- Zn2ZrSn3O10 (Cm): SevenNet-0 (machine-learned potential) bulk modulus 137 GPa
- Fe3Al (I4/mmm): HSE06 hybrid DFT (remark: doubtful: the run may have ended in a false, metastable or unconverged electronic or spin state) density of states within about 0.2 eV of the Fermi level 0.428 states/eV per atom, spin polarisation near the Fermi level -43.55 %
- V8Rh (I4/mmm), Fe substituting for V (next to 8 V), 1 in 24: DFT (PBEsol) substitution energy -0.6 eV
- ordered BaS0.2Se0.8 (Immm): HISS (remark: doubtful) electron effective mass 0.41 m_e